Computed values

monoclinic HfO₂ (space group P2₁/c), C_O–Ca_Hf center, charge 0, spin 1, on the O site with 3 Hf at a mean 2.08 Å, about C1 symmetry, nucleus: Hf with 6 O at 2.02 to 2.28 Å and 1 C at 2.51 Å, 2.51 Å from the atom with the most spin / PBEsol on HSE06 geometries (remark: the isotropic part lacks core polarization) / isotropic ¹⁷⁷Hf hyperfine coupling a: 44.8 MHz / axial ¹⁷⁷Hf hyperfine coupling b (A∥ = a + 2b): 4.52 MHz